First-principles data

According to r2SCAN, interstitial H in amorphous InGaZnO4 of low density (5.24 g/cm³) (remark: a learned potential made the glass; the activation energy is too high, to judge by measurements) has an inter-sample standard deviation of the long-range activation barrier for migration from the deepest site, charge state +1 of 0.17 eV.

According to r2SCAN, interstitial hydrogen in amorphous gallium zinc oxide (Ga:Zn = 2:1) (remark: a learned potential made the glass; the activation energy is too high, to judge by measurements) has an inter-sample standard deviation of the long-range activation barrier for migration from the deepest site, charge state +1 of 0.11 eV.